## wurtzite zinc oxide (P63mc), oxygen vacancy neighboring substitutional fluorine on the oxygen site (VO–FO), charge +1, atom: Zn with 2 O at 1.97 Å, 1 F at 2.32 Å and 1 Zn at 2.69 Å, 1.6 Å from the defect
DFT-r2SCAN results
ground-state partial charge on zinc from Bader analysis: 0.81 e
Zn Bader charge variation ΔQ with respect to the perfect lattice: -0.46 e